Computed values

[LAK] NaScTe2 [R-3m]: threshold energy for strong absorption (10 per micrometer) = 1.907 eV, reflectance at 589 nm = 31.64 %, refractive index at a wavelength of 589 nm = 3.426, extinction coefficient at 589 nm = 0.677, refractive index at a wavelength of 193 nm = 2.350, extinction coefficient at 193 nm = 1.694
[DD-r2SCANH] Cs2TlRhF6 [Fm-3m]: threshold energy for strong absorption (10 per micrometer) = 7.549 eV, reflectance at 589 nm = 5.347 %, refractive index at a wavelength of 589 nm = 1.602, extinction coefficient at 589 nm = 0.000, refractive index at a wavelength of 193 nm = 1.840, extinction coefficient at 193 nm = 0.007
[r2SCAN+rVV10] β-PbO [Pbcm], +2% uniaxial strain along [010]: threshold energy for strong absorption (10 per micrometer) = 2.975 eV, reflectance at 589 nm = 22.07 %, refractive index at a wavelength of 589 nm = 2.772, extinction coefficient at 589 nm = 0.000, refractive index at a wavelength of 193 nm = 1.937, extinction coefficient at 193 nm = 1.551 [experimental value: unstrained PbO (massicot, Pbcm): refractive index 2.51 (at 589 nm)]
[DFT-HSE06] pyrochlore Lu2Pt2O7, -3.6% biaxial strain in (111), no Poisson relaxation: threshold energy for strong absorption (10 per micrometer) = 4.681 eV, reflectance at 589 nm = 17.38 %, refractive index at a wavelength of 589 nm = 2.430, extinction coefficient at 589 nm = 0.000, refractive index at a wavelength of 193 nm = 2.274, extinction coefficient at 193 nm = 1.454
[HSEsol] AgGaO2 (silver gallium oxide) [Pna2_1]: threshold energy for strong absorption (10 per micrometer) = 3.548 eV, reflectance at 589 nm = 13.80 %, refractive index at a wavelength of 589 nm = 2.118, extinction coefficient at 589 nm = 0.328, refractive index at a wavelength of 193 nm = 1.992, extinction coefficient at 193 nm = 0.551
[DD-r2SCANH] Cs6OTe2 [P-3m1], pressurized to 0.5 GPa: threshold energy for strong absorption (10 per micrometer) = 3.881 eV, reflectance at 589 nm = 11.63 %, refractive index at a wavelength of 589 nm = 2.035, extinction coefficient at 589 nm = 0.000, refractive index at a wavelength of 193 nm = 1.908, extinction coefficient at 193 nm = 1.368
[r2SCAN+D3(BJ)] Li2TlCl5 [I4mm]: threshold energy for strong absorption (10 per micrometer) = 3.486 eV, reflectance at 589 nm = 5.822 %, refractive index at a wavelength of 589 nm = 1.636, extinction coefficient at 589 nm = 0.000, refractive index at a wavelength of 193 nm = 1.430, extinction coefficient at 193 nm = 0.002
[LAK] Pb6S2SeTe3 [C2/m]: threshold energy for strong absorption (10 per micrometer) = 1.871 eV, reflectance at 589 nm = 52.41 %, refractive index at a wavelength of 589 nm = 6.010, extinction coefficient at 589 nm = 1.173, refractive index at a wavelength of 193 nm = 0.782, extinction coefficient at 193 nm = 1.149
[DFT-PBEsol] Cs2AlGaC4O12 [P-1], [100] axis strained uniaxially by -2%: threshold energy for strong absorption (10 per micrometer) = 5.191 eV, reflectance at 589 nm = 7.687 %, refractive index at a wavelength of 589 nm = 1.767, extinction coefficient at 589 nm = 0.000, refractive index at a wavelength of 193 nm = 2.174, extinction coefficient at 193 nm = 0.551
[DFT (LDA)] Kr (krypton) [Fm-3m]: threshold energy for strong absorption (10 per micrometer) = 7.591 eV, reflectance at 589 nm = 5.262 %, refractive index at a wavelength of 589 nm = 1.595, extinction coefficient at 589 nm = 0.000, refractive index at a wavelength of 193 nm = 1.810, extinction coefficient at 193 nm = 0.000 [experimental value: Kr (solid, Fm-3m): refractive index 1.367 (at 589 nm, 67 K)]
[DFT-PBEsol] LaAlO3 (lanthanum aluminate) [Pm-3m], using the LaGaO3 cell parameters: threshold energy for strong absorption (10 per micrometer) = 4.337 eV, reflectance at 589 nm = 15.51 %, refractive index at a wavelength of 589 nm = 2.300, extinction coefficient at 589 nm = 0.000, refractive index at a wavelength of 193 nm = 2.887, extinction coefficient at 193 nm = 0.895 [experimental value: unstrained LaAlO3 (R-3c): refractive index 2 (single crystal, at 611 nm)]
[DFT-HSE06] SrSbAsO6 [P-31m]: threshold energy for strong absorption (10 per micrometer) = 5.514 eV, reflectance at 589 nm = 8.079 %, refractive index at a wavelength of 589 nm = 1.794, extinction coefficient at 589 nm = 0.000, refractive index at a wavelength of 193 nm = 2.075, extinction coefficient at 193 nm = 0.390
[evGW0@r2SCAN] B4BiAsSb2 [Amm2], (001) in-plane biaxial strain of +0.8%: threshold energy for strong absorption (10 per micrometer) = 3.006 eV, reflectance at 589 nm = 31.94 %, refractive index at a wavelength of 589 nm = 3.598, extinction coefficient at 589 nm = 0.064, refractive index at a wavelength of 193 nm = 2.181, extinction coefficient at 193 nm = 3.171
[DFT-HSE06] CdPb3SSe3 [Imm2], ordering with Imm2 symmetry, 50% of pairs unlike: threshold energy for strong absorption (10 per micrometer) = 1.984 eV, reflectance at 589 nm = 42.08 %, refractive index at a wavelength of 589 nm = 4.606, extinction coefficient at 589 nm = 0.617, refractive index at a wavelength of 193 nm = 1.036, extinction coefficient at 193 nm = 1.757
[DFT-r2SCAN] PbBiSe2F [P4/nmm]: threshold energy for strong absorption (10 per micrometer) = 1.312 eV, reflectance at 589 nm = 47.94 %, refractive index at a wavelength of 589 nm = 3.780, extinction coefficient at 589 nm = 2.488, refractive index at a wavelength of 193 nm = 1.161, extinction coefficient at 193 nm = 1.804
[HSE12] BaCaAl4O8 [Pm], -2.25% biaxial strain in (100), no Poisson relaxation: threshold energy for strong absorption (10 per micrometer) = 7.692 eV, reflectance at 589 nm = 7.138 %, refractive index at a wavelength of 589 nm = 1.729, extinction coefficient at 589 nm = 0.000, refractive index at a wavelength of 193 nm = 1.918, extinction coefficient at 193 nm = 0.000